Calculated properties

Crystal	System	Method	Remark	Result
a bilayer of MoSSe (S-Mo-Se from the bottom) midway between AbA BcB and AbA CaC stacking	sites lettered from the bottom, anions in capitals	r2SCAN+rVV10	not checked against measurements	total energy relative to the AbA BcB configuration 17.65 meV per unit cell; vertical distance between the nearest atomic planes of adjacent layers 3.290 Å; Δφ (electrostatic potential in vacuum, above minus below) 1396.2 mV
parallel bilayer of MoS2 with its upper layer shifted 5/12 of the cell's long diagonal from AbA AbA stacking	at -2% biaxial strain, sites lettered from the bottom, anions in capitals, AbA BcB is at 1/3	r2SCAN+rVV10	not checked against measurements	total energy relative to the AbA BcB configuration 7.55 meV per unit cell; vertical distance between the nearest atomic planes of adjacent layers 3.198 Å; Δφ (electrostatic potential in vacuum, above minus below) -30.8 mV
R-type WSe2 homobilayer with AbA AbA stacking	at +2% biaxial strain, sites lettered from the bottom, anions in capitals	optB86b-vdW	not checked against measurements; sensitive to the choice of valence shells	total energy relative to the AbA BcB configuration 77.25 meV per unit cell; vertical distance between the nearest atomic planes of adjacent layers 3.802 Å
a bilayer of WSSe (Se-W-S from the bottom) on MoSSe (Se-Mo-S from the bottom) midway between AbA BcB and AbA CaC stacking	sites lettered from the bottom, anions in capitals, strained to a common lattice	LDA	not checked against measurements	total energy relative to the AbA BcB configuration 13.28 meV per unit cell; vertical distance between the nearest atomic planes of adjacent layers 3.122 Å; Δφ (electrostatic potential in vacuum, above minus below) -1276.3 mV
R-type WS2 homobilayer with AbA AbA stacking	at -2% biaxial strain, sites lettered from the bottom, anions in capitals	r2SCAN+rVV10	not checked against measurements	total energy relative to the AbA BcB configuration 61.40 meV per unit cell; vertical distance between the nearest atomic planes of adjacent layers 3.717 Å
parallel bilayer of MoSe2 on WSe2 in AbA AbA stacking	sites lettered from the bottom, anions in capitals, strained to a common lattice	optB86b-vdW	not checked against measurements; sensitive to the choice of valence shells	total energy relative to the AbA BcB configuration 73.32 meV per unit cell; vertical distance between the nearest atomic planes of adjacent layers 3.797 Å